[PBE0] cubic BaO3Sn (space group Pm-3m), P4mm symmetry prior to optimization (remark: doubtful: it includes the strain energy of another functional's geometry): energy relative to the Pm-3m phase = 0.02 meV per atom
[MACE-MPA-0 (machine-learned potential)] PbZrO3 (space group P4mm): energy relative to the Pm-3m phase = -43.80 meV per atom
[CHGNet 0.3.0 (machine-learned potential)] As (space group P4/mmm) (remark: doubtful: it includes the strain energy of another functional's geometry): energy relative to the Pm-3m phase = -0.26 meV per atom
[r2SCAN+rVV10] tetragonal BaO3Ti (space group P4mm): energy relative to the Pm-3m phase = -2.14 meV per atom